| Formula | Space group | Case | Functional | Remark | Result |
|---|---|---|---|---|---|
| Bi5CN4 | I4/m, tetragonal | - | r2SCAN | doubtful: it relaxed to a cell whose proportions differ from the given one's by over 8% | density of electronic states g(E) within roughly 0.2 eV on either side of the Fermi level 0.118 states/eV per atom |
| InBi | P4/nmm | - | PBEsol+D3(BJ) | - | density of electronic states g(E) within roughly 0.2 eV on either side of the Fermi level 0.291 states/eV per atom; average Fermi velocity 6.614 10⁵ m/s |
| Ti2V2C3 | R3m, rhombohedral | ε_biax = -2% in the (0001) plane | WC | - | density of electronic states g(E) within roughly 0.2 eV on either side of the Fermi level 0.462 states/eV per atom |
| ordered Ba0.5Sr0.5Si2 | P2/m, monoclinic | - | LDA | - | density of electronic states g(E) within roughly 0.2 eV on either side of the Fermi level 0.245 states/eV per atom |